DFT results

DFT-r2SCAN predicts that Sc4CoNi2 (R-3m) has a magnetic moment per atom of 0.00 μB/atom.
DFT-r2SCAN gives SiB3 (Imma) a bulk elastic modulus of 163 GPa.
DFT-r2SCAN gives a Co4Pd3(001) slab (I4/mmm) a WF of 4.82 eV.
DFT-r2SCAN predicts that Zn3MnCr8Se16 (R3m) has a site magnetic moment (max.) of 4.20 μ_B, a spontaneous magnetization of 0.57 T and an energy of the lowest non-ferromagnetic order relative to the ferromagnetic state of 3 meV per magnetic atom.
DFT-r2SCAN predicts that Ti3GeO8 (C222) has an atomic volume of 11.2 Å³ per atom.
DFT-r2SCAN gives a SrHfP2(10-14) slab (R-3m) a WF of 3.74 eV.
DFT-r2SCAN predicts that Y3ZnN (Pnma) has a magnetic moment per atom of 0.00 μB/atom.
DFT-r2SCAN gives CuGe2P3 (Cc) a modulus of rigidity (G) of 59 GPa and an E-modulus of 146 GPa.